Calculated properties

We ran PBE+D3(BJ) on Bi4AsTe4I in C2/m, no. 12 (+1% biaxial strain parallel to (100)) and found that its mean atomic volume is 33.2 A^3/atom.
When BaNbPO2 in P4/mmm, no. 123 is calculated with PBEsol, the C33 is 248.6 GPa, the C44 is 48.42 GPa, the ν_VRH is 0.269, the speed of sound (longitudinal, polycrystalline) is 6.314 km s⁻¹, the isotropic aggregate V_S is 3.548 km s⁻¹ and the θ_D^el is 457.9 K.
When L12 Pt3Mn in Pm-3m, no. 221 (FM) is calculated with PBE, the N(E) within ~0.4 eV of E_F is 0.837 states/eV per atom, the spin polarization ratio near the Fermi energy is 29.48 % and the largest atomic spin magnetic moment is 3.712 Bohr magnetons. Measurements on Pt3Mn (Cu3Au type, Pm-3m) find an ordered moment of 3.6 μB (for Mn, 77 K, atomically ordered).
We ran PET-OMAD-S (machine-learned potential) on LaYAl2O6 in R32 (+2.4% biaxial strain in the (0001) plane) and found that its energy difference ΔE with respect to the unstrained lattice is 16.52 meV atom⁻¹ and its average in-plane stress (tensile positive) is 9.944 GPa.
We ran PBEsol on TiMoN2 in Pmm2 (on the lattice of CrMoN2) and found that its calculated energy band gap is 0.00 eV.
We ran PW91 on Mn3Co3AsP2 in P-62m and found that its calculated energy band gap is 0.00 eV.
When Cr2CN in R-3m (spins alternating (0001) planes) is calculated with PBE, the lattice parameter a is 2.968 Å, the c-axis lattice parameter is 13.79 Å, the crystal density is 6.160 g/cm3 and the nearest-neighbor distance averaged over all atoms is 2.051 Å.
We ran r2SCAN on Ni2SnBi in P-6m2 (at 16 GPa) and found that its N(E) within ~0.4 eV of E_F is 0.445 states/eV per atom.